DFT results

r²SCAN+rVV10 run on ZrO2:Y (Pca2₁, 6.25% cation-site substitution, 1.56% of O sites vacant for charge balance), ε_xx = ε_yy = -2% referred to the polar phase's (001) plane, this phase's own lowest-energy orientation, one SQS realization, Zr30Y2O63 finished: average Bader charge per Y atom = 2.24 e, average Bader charge per Zr atom = 2.68 e, average Bader charge per O atom = -1.35 e
r²SCAN+rVV10 run on antipolar Pbca phase of Hf0.5Zr0.5O2 with Y substituted on 6.25% of the cation sites and 1.56% of the O sites vacant for charge compensation, ε_xx = ε_yy = -3% referred to the polar phase's (111) plane, this phase's own lowest-energy orientation, one SQS realization, Hf15Zr15Y2O63 finished: average Bader charge per Y atom = 2.22 e, average Bader charge per Hf atom = 2.72 e, average Bader charge per Zr atom = 2.68 e, average Bader charge per O atom = -1.35 e